{"compound": "InMg2AgSe4", "space_group": "No. 121", "system": "antisite Mg on the In sublattice, growth conditions most conducive to defect formation", "method": "r²SCAN+rVV10 with HSE06 band edges", "remark": "further charges may be stable", "defect formation energy at mid-gap [eV]": 0.53}
{"compound": "TaI2Cl3", "space_group": "No. 2", "system": "O incorporated on the Cl sublattice, chemical potentials from equilibrium with the compound's decomposition products, position 2i, (x, y, z) = (0.1, 0.78, 0.61)", "method": "r²SCAN+rVV10 with HSE06 band edges", "defect formation energy at mid-gap [eV]": 1.70}